First-principles data

formula; system; functional; remark; E_removal (easiest site found, any ligands from the surface) [eV]
S-adsorbed ZrN(100) (θ = 7.2 S/nm², initially adsorbate-free surface); removal of one surface atom as Zr(g), 0.84 nm² supercell; r2SCAN+rVV10; "not checked against measurements; a rebuilt layer, which a real surface needn't reach; an upper bound; the slab may be too thin"; 10.58
hexagonal La₂O₃(0001), clean at the outset, after O→Br exchange of 1.7 O per nm² with 2 Br per O removed; removal of one surface atom as LaBr3(g), 1.20 nm² supercell; HSE06//r2SCAN+rVV10; "not checked against measurements; an upper bound"; 5.22